Crystal & Symmetry & System & Functional & Remark & Result \\
\hline
AgNiIn(100) slab & I4mm & 4.7 Å slab & LDA & doubtful & electronic density of states near the Fermi level (within about 0.2 eV) 0.735 states/eV per atom \\
Ta$_2$NbGe$_6$ & C222 & - & PBEsol & doubtful: it includes the strain energy of another functional's geometry & formation enthalpy -0.4 eV per atom \\